cubic BaRaCaSO₆ (No. 216) / r²SCAN+D3(BJ) / static dielectric constant κ 16